DFT results

With revPBE, we obtain for TiAl3-type VPd₃ ((001)-plane biaxial strain: +1.2%) a calculated band gap of 0.00 eV.
Calculations on NaLiAs₂F₁₂ in #166 (at a pressure of 6 GPa) with DFT (PBEsol) yield a calculated band gap of 4.93 eV.
With DFT (PBE), we obtain for SnGe₃O₈ in #12 ((001)-plane biaxial strain: +0.5%) a calculated band gap of 0.80 eV.
Calculations on PbZnSSe in Pmm2 with revPBE yield a calculated band gap of 0.65 eV.
With HSE06@PBE, we obtain for Cs₃RbLi₂In₂Cl₁₂ in #160 a calculated band gap of 4.75 eV.
With rSCAN, we obtain for Ga₇AlBi₈ in #115 a calculated band gap of 0.00 eV.
Calculations on TaCr₂ in #194 (at a pressure of 5 GPa) with DFT (PBEsol) yield a calculated band gap of 0.00 eV.
With PW91, we obtain for HfNbAlC in #186 a calculated band gap of 0.00 eV.
With DFT-LDA, we obtain for B3NAs2 in P3m1 (on the lattice of B3NP2) a calculated band gap of 0.00 eV.
With r2SCAN meta-GGA, we obtain for Sn₂SbNbO₆ in #38 (fixed Pb₂SbNbO₆ cell) a calculated band gap of 1.91 eV.
Calculations on NbSeTe in #156 ((0001)-plane biaxial strain: +2.25%) with PBE+D3(BJ) yield a calculated band gap of 0.00 eV.
Calculations on PbSi₄C₅ in #160 (-0.5% uniaxial strain parallel to [0001]) with DFT (PBE) yield a calculated band gap of 0.00 eV.
Calculations on GeZrTi₂O₈ in #35 with GW (G₀W₀@PBEsol) yield a calculated band gap of 3.19 eV.
With HSE06 hybrid DFT, we obtain for Mg₂SSe in #186 a calculated band gap of 3.80 eV.
With PBE+D3(BJ), we obtain for BiInTa₂Se₈ in #3 (at a pressure of 1 GPa) a calculated band gap of 0.00 eV.
Calculations on SrAl₄ in #139 with rev-vdW-DF2+U yield a calculated band gap of 0.00 eV.
Calculations on Te₁₁Se in #5 ((001)-plane biaxial strain: +1%) with SCAN yield a calculated band gap of 0.00 eV.
Calculations on WReS₂Se₂ in #6 ((001)-plane biaxial strain: +4.5%) with PBE+D3(BJ) yield a calculated band gap of 0.00 eV.
With WC, we obtain for HT-LiCoO₂ (under uniaxial strain of +1.5% in the [0001] direction, other dimensions fixed) a calculated band gap of 0.95 eV.
Calculations on moissanite-6H (SiC) (P63mc configuration 2 prior to optimization) with PBE0@PBE yield a calculated band gap of 3.61 eV. When it is measured, the band gap is 2.86 eV (6H, 300 K).
With r2SCAN meta-GGA, we obtain for Pb2NiN2 in I4/mmm a calculated band gap of 0.00 eV.
Calculations on La3Sn in Pm-3m with DFT (PBE) yield a calculated band gap of 0.00 eV.
Calculations on Mg₂CdZnO₄ in #166 with RPBE yield a calculated band gap of 1.65 eV.
Calculations on CdZnO2 in R3m (+2.25% shear strain between [11-20] and [0001]) with DFT (PBEsol) yield a calculated band gap of 0.00 eV.